Computed values

| Crystal | Space group | System | Theory | Remark | Result |
|---|---|---|---|---|---|
| F on O's site in amorphous InGaZnO4 of low density (4.75 g/cm³) | - | at an O site originally bonded to Ga at 1.83 Å, Zn at 2.00 Å, In at 2.06 Å | HISS | a learned potential made the glass; not checked against measurements; one site in one model; includes a lasting rearrangement of the glass | E_CBM - E(+/-) 0.18 eV |
| α-cristobalite SiO2(101) slab with single (Q3) silanols at a coverage of 4.9 nm⁻² | - | C atom (in C6H6N; bonded to N and 2 C) of the adsorbed product of the step OH* + aniline → NHPh* + H2O, surface concentration Γ = 0.61 nm⁻² | HSE06 ΔSCF on r2SCAN+rVV10 geometries | its lab check passed, but had no case like this; the product may have lower forms | C 1s core-electron binding energy (CEBE) from the adsorbate-free substrate's vacuum level on a scale anchored to one measured line 291.52 eV |
| amorphous In-Ga-O with In:Ga = 3:1 | - | O atom (bonded to 4 In; 2.67 Å from the defect) at interstitial H (charge +1; as a hydroxyl; nearest metals In at 2.5 Å, In at 2.6 Å, In at 2.8 Å, In at 2.9 Å and In at 2.9 Å) | r2SCAN | such values missed their lab check; a learned potential made the glass | nuclear quadrupole coupling constant C_Q of ¹⁷O 3.50 MHz; asymmetry parameter η of the electric field gradient tensor 0.05 |
| isolated neutral Cl–Cs atom pair | - | lowest state found, E(AB) − E(A) − E(B) | scalar-relativistic ωB97M-V | not checked against measurements | interaction energy ΔE_int at 0.25 Å 9632.7 eV; interaction energy ΔE_int at 0.3 Å 6366.1 eV; interaction energy ΔE_int at 0.35 Å 4290.3 eV; interaction energy ΔE_int at 0.4 Å 3012.5 eV; interaction energy ΔE_int at 0.45 Å 2195.2 eV; interaction energy ΔE_int at 0.5 Å 1650.0 eV |
| surface reaction SiBr3_ads → SiBr2_ads + Br_ads on single-crystal Mo(321) | - | - | rev-vdW-DF2 | this method missed its lab check; a reactant or product has no intact minimum; further bonds break past the saddle | transition-state energy relative to the adsorbed reactant 0.06 eV |
| bare Ru(0001) surface | - | C atom (in C2H6N; bonded to 3 H and N; one of 2 alike) of the adsorbed product of the step Ti(NMe2)4 → Ti(NMe2)3* + NMe2*, surface concentration Γ = 0.99 nm⁻² | RPBE ΔSCF on r2SCAN+rVV10 geometries | its lab check passed, but had no case like this; the product may have lower forms | C 1s core-electron binding energy (CEBE) from E_F on a scale anchored to one measured line 285.21 eV |
| wurtzite ZnO | P63mc | interstitial Li, charge +1, no free-carrier scattering, 1e20 defects/cm³ | r2SCAN + T-matrix and Boltzmann transport | this method missed its lab check on dopants that give free carriers; the defect's scattering is probably a little low | average defect scattering rate of 1.5 THz phonons from the force-constant difference alone 1.4 ns⁻¹; average defect scattering rate of 2 THz phonons from the force-constant difference alone 5.5 ns⁻¹; average defect scattering rate of 3 THz phonons from the force-constant difference alone 51 ns⁻¹; average defect scattering rate of 4 THz phonons from the force-constant difference alone 63 ns⁻¹ |
| Ti-substituted Pca2₁ ZrO2, 12.5% of cation sites | - | (111) film with ε_xx = ε_yy = +2% in the film plane, one quasirandom Zr28Ti4O64 supercell, monodomain, index 1 for the long axis, index 3 for the polarization direction relative to fluorite | r2SCAN+rVV10 | the polar phase is strongly distorted | electronic (clamped-ion) part of the piezoelectric coefficient e33 0.55 C m⁻²; internal-strain part of the piezoelectric stress constant e33 -3.50 C m⁻²; elastic constant C33 without internal-strain relaxation 425 GPa |
| solid SrF2 | Fm-3m | etch reaction SrF2(s) + pyridine(g) → SrF2(py)(g) (py = pyridine) | ωB97M-V//r2SCAN+rVV10 | only r2SCAN+rVV10 has a lab check's verdict | overall energy of reaction per atom etched 3.67 eV |
| pristine p(2×2)-reconstructed Si(100) with buckled dimers | - | C atom (bonded to 3 H and C; one of 2 alike) of intact adsorbed SiH3(NEt2), surface concentration Γ = 0.85 nm⁻² | PBEsol ΔSCF on r2SCAN+rVV10 geometries | not checked against measurements; at best metastable, as a reacted form is lower | core-level C 1s binding-energy shift (relative to C bonded to 3 H and C in gaseous SiH3(NEt2)) -0.41 eV |
| Pd diffusion along the Σ5(310)[001] STGB in fcc Au | - | - | RPBE | the same calculation in r2SCAN missed its lab check; may depend on the cell's width | change in diffusion activation energy from bulk to boundary (direction of lowest activation energy) -0.40 eV; effective boundary activation energy with segregation, Q_gb + E_seg, minus the bulk activation energy (lowest-Q direction) -0.37 eV |
| the gas-phase reaction TiCl3I → TiCl3 + I | - | - | a collision-limit estimate on PBE0-D3(BJ) | not checked against measurements | upper-bound log10 k(p→∞) at 200 °C, with k in s⁻¹ -8.1; upper-bound log10 k(p→∞) at 300 °C, with k in s⁻¹ -3.8; upper-bound log10 k(p→∞) at 400 °C, with k in s⁻¹ -0.8 |